First-principles data

When a neutral O interstitial in Ge3Si3N8 (R3) (28-atom cell, from the pure elements) is calculated with rSCAN (remark: doubtful: it includes the strain energy of another functional's geometry), the formation energy is 0.64 eV.